Computed values

compound  symmetry  method  absorption of a small sphere in water (400 to 700 nm) [μm²/μm³]  absorption of a small sphere in water (700 to 1350 nm) [μm²/μm³]
ScPdAu  I4mm  r²SCAN  13  9.7
BaIn$_{11}$Ga intermetallic  C2/m, no. 12  r²SCAN  6.5  1.6
Mg$_3$NbPd$_4$ intermetallic  P4/mmm, no. 123  r²SCAN  21  4.1
strontium platinum aluminum phosphide (Sr$_2$Pt$_6$AlP)  R$\bar{3}$m, no. 166  r²SCAN  16  5.1
LaCuAgZn$_3$ intermetallic  P$\bar{6}$m2, no. 187  r²SCAN  25  4.8
titanium gold silicide (Ti$_5$Au$_2$Si$_2$)  Cmce, no. 64  r²SCAN  17  4.7
LaNiSn intermetallic  C2/m, no. 12  r²SCAN  16  7.2
LaPd3Bi3  P63/m  r2SCAN+rVV10  16  5.9